DFT results

1. V3Ni4Si4 (Immm), germanium dopant on a silicon site (8-fold site), substituted fraction x = 1/12: BLYP (remark: doubtful: it includes the strain energy of another functional's geometry) substitution energy 0.7 eV
2. ordered Mg0.5Zn0.5O (C222), aluminum dopant on a zinc site (site 2 of 2), substituted fraction x = 1/12: MS0 (remark: doubtful: it includes the strain energy of another functional's geometry) substitution energy -2.7 eV
3. A15 Nb3Si (Pm-3n), arsenic dopant on a silicon site, substituted fraction x = 1/8: LDA (remark: doubtful: it includes the strain energy of another functional's geometry) substitution energy -0.1 eV
4. Sc3In3Al2N8 (P3m1), Zn substituting for Al (site 2 of 2), 1 in 4: r²SCAN substitution energy 4.6 eV
5. Cu3Au-type TiIr3, palladium dopant on an iridium site, substituted fraction x = 1/24: PBEsol substitution energy 0.3 eV
6. Sc3In3Ga2N8 (C2/m), S substituting for N (site 5 of 5), 1 in 24: r2SCAN+D3(BJ)-ATM substitution energy 1.4 eV
7. B5N4P (Imm2), silicon dopant on a nitrogen site (site 2 of 2), substituted fraction x = 1/20: BEEF-vdW (remark: doubtful: it includes the strain energy of another functional's geometry) substitution energy 7.2 eV
8. ZrGaAl2 (P4/mmm), Sc substituting for Zr, 1 in 8: MS-B86bl substitution energy 0.0 eV
9. TiIrCoAl (F-43m), Cu substituting for Ir, 1 in 8: PBEsol substitution energy 1.5 eV
10. distrontium zinc disilicate (Sr2ZnSi2O7) (P-421m), antimony dopant on a zinc site, substituted fraction x = 1/4: HSE06 (remark: doubtful: two programs disagree under PBEsol) substitution energy 4.5 eV
11. ordered SnS1.5Te0.5 (P1), chlorine dopant on a tellurium site (site 1 of 2), substituted fraction x = 1/4: LDA (remark: doubtful: it includes the strain energy of another functional's geometry) substitution energy -1.5 eV
12. monoclinic digallium trisulfide (Cc), sodium dopant on a gallium site (site 2 of 2), substituted fraction x = 1/12: HSE06 substitution energy 0.9 eV
13. KLi2AcBi2 (P-3m1), Pd substituting for Li, 1 in 8: r²SCAN (remark: doubtful) substitution energy 0.8 eV
14. MnP4 (Cc), As substituting for P (site 8 of 8), 1 in 32: r²SCAN substitution energy 0.7 eV
15. Sc3Ir2Ni (P-3m1), Pd substituting for Ir (site 2 of 3), 1 in 12: r²SCAN substitution energy 0.3 eV
16. GaAl7Sb8 (P3m1), In substituting for Al (site 3 of 7), 1 in 21: PBEsol substitution energy 0.2 eV
17. SrCuO2 (Cmcm), palladium dopant on a copper site, substituted fraction x = 1/8: HSE06 substitution energy 0.0 eV
18. WTi2SiC4 (Pm), B substituting for C (next to 1 Si, 2 Ti and 1 W), 1 in 16: PBEsol substitution energy 1.1 eV
19. Cd3Zn5S2Te6 (Cm), Au substituting for Cd (next to 1 S and 3 Te), 1 in 6: HSE06 (remark: doubtful: it includes the strain energy of another functional's geometry) substitution energy 1.7 eV
20. hcp metallic silver (P63/mmc), iron substitutional, substituted fraction x = 1/36: r²SCAN (remark: doubtful) substitution energy 1.3 eV
21. Co2HfSi2 (I4/mmm), Bi substituting for Si, 1 in 10: PET-OMat-S (machine-learned potential) substitution energy 4.0 eV
22. lutetium disilicate (Lu2Si2O7) (C2/m), lithium dopant on a silicon site, substituted fraction x = 1/6: HSE06 substitution energy 11.3 eV
23. gallium orthotantalate (GaTaO4) (Cmmm), sulfur dopant on an oxygen site (next to 1 Ga and 2 Ta), substituted fraction x = 1/16: rMS-RPBEl (remark: doubtful: it includes the strain energy of another functional's geometry) substitution energy 3.7 eV
24. A15 niobium-three-tin (Pm-3n), lithium dopant on a niobium site, substituted fraction x = 1/24: PBEsol substitution energy 0.5 eV